- amorphous InGaZnO4 with a low mass density of 4.75 g cm⁻³, Ga atom (neighbours O at 1.92, 1.94, 1.99 and 1.99 Å; H at 1.66 Å; nearest metal Zn at 2.71 Å; 1.66 Å from the defect) at an O vacancy holding one H (charge -1; as H on metal; the missing O was bonded to 1 In, 1 Ga and 2 Zn; nearest metals Zn at 1.7 Å, Ga at 2.0 Å, Zn at 2.3 Å, In at 2.5 Å and Zn at 3.2 Å): HSE06 ΔSCF on r²SCAN geometries (remark: not checked against measurements; a learned potential made the glass; it may ionize in a larger cell; metals trap two of the electrons, and in HSE06 such forms are almost never as stable as charge +1; without the cell's charged background, about 0.2 eV higher per unit of positive charge) core-level Ga 2p binding-energy shift (relative to its element's mean in the defect-free film) -0.20 eV
- β-Ga2O3 (C2/m), C on O's site, charge 0, on the O site with 3 Ga at 1.84 to 1.94 Å, atom: Ga with 5 O at 1.96 to 2.21 Å and 1 C at 1.97 Å, 2.0 Å from the defect: HSE06 ΔSCF on r²SCAN geometries (remark: such values missed their lab check, which had only other elements) core-level Ga 2p binding-energy shift (relative to the same site in the perfect crystal) -0.51 eV, core-level Ga 2p binding-energy shift (relative to the mean over Ga's sites in the perfect crystal) -0.56 eV
- a-In–Ga–Zn–O with cation ratio In:Ga:Zn = 1:3:2, Ga atom (neighbours O at 1.83, 1.85 and 1.92 Å; H at 1.57 Å; nearest metal Ga at 2.88 Å; 1.57 Å from the defect) at an O vacancy holding one H (charge -1; as H on metal; the missing O was bonded to 1 In and 3 Ga; nearest metals Ga at 1.8 Å, Ga at 2.2 Å, In at 2.2 Å, Ga at 2.4 Å and Ga at 3.0 Å): HSE06 ΔSCF on r²SCAN geometries (remark: not checked against measurements; a learned potential made the glass; metals trap two of the electrons, and in HSE06 such forms are almost never as stable as charge +1; includes a lasting rearrangement of the glass; without the cell's charged background, about 0.2 eV higher per unit of positive charge) core-level Ga 2p binding-energy shift (relative to its element's mean in the defect-free film) -0.22 eV
- a-Ga-Zn-O (cation ratio Ga:Zn = 5:1), Ga atom (neighbours O at 1.84, 1.84 and 1.88 Å; H at 1.55 Å; nearest metal Zn at 3.01 Å; 1.55 Å from the defect) at an O vacancy holding one H (charge -1; as H on metal; the missing O was bonded to 2 Ga and 2 Zn; nearest metals Ga at 1.4 Å, Ga at 1.7 Å, Ga at 2.1 Å, Ga at 3.0 Å and Ga at 3.6 Å): r²SCAN ΔSCF (remark: not checked against measurements; a learned potential made the glass; metals trap two of the electrons, and in HSE06 such forms are almost never as stable as charge +1; without the cell's charged background, about 0.2 eV higher per unit of positive charge) core-level Ga 2p binding-energy shift (relative to its element's mean in the defect-free film) -0.33 eV
- a-In–Ga–Zn–O with cation ratio In:Ga:Zn = 1:2:1, Ga atom (neighbours O at 1.79, 1.85, 1.87 and 1.94 Å; nearest metal Zn at 3.06 Å), non-defective cell, melt-quench realization 4: HSE06 ΔSCF on r²SCAN geometries (remark: not checked against measurements; a learned potential made the glass) core-level Ga 2p binding-energy shift (relative to its element's mean in the defect-free film) -0.03 eV
- a-In–Ga–Zn–O with cation ratio In:Ga:Zn = 2:1:1, Ga atom (with a share of the trapped electrons; neighbours O at 1.84, 1.89 and 1.95 Å; nearest metal Zn at 2.37 Å; 2.61 Å from the defect) at an O vacancy holding one H (charge -1; as H on metal; the missing O was bonded to 3 In and 1 Ga; nearest metals In at 1.8 Å, In at 2.4 Å, Ga at 2.6 Å, In at 3.5 Å and In at 3.6 Å): HSE06 ΔSCF on r²SCAN geometries (remark: not checked against measurements; a learned potential made the glass; it may ionize in a larger cell; metals trap two of the electrons, and in HSE06 such forms are almost never as stable as charge +1; includes a lasting rearrangement of the glass; without the cell's charged background, about 0.2 eV higher per unit of positive charge) core-level Ga 2p binding-energy shift (relative to its element's mean in the defect-free film) -1.17 eV
- a-In–Ga–Zn–O with cation ratio In:Ga:Zn = 1:3:6, nearest metal to an H on metal at an O vacancy holding two H (charge +2): LAK ΔSCF on r²SCAN geometries (remark: not checked against measurements; a learned potential made the glass; without the cell's charged background, about 0.2 eV higher per unit of positive charge; some sites aren't minima in HSE06; some sites include a lasting rearrangement of the glass) core-level Ga 2p binding-energy shift (relative to its element's mean in the defect-free film, mean over 4 sites where that is Ga) 0.41 eV, core-level Ga 2p binding-energy shift (relative to its element's mean in the defect-free film, lowest of 4 sites where that is Ga) 0.13 eV, core-level Ga 2p binding-energy shift (relative to its element's mean in the defect-free film, highest of 4 sites where that is Ga) 0.65 eV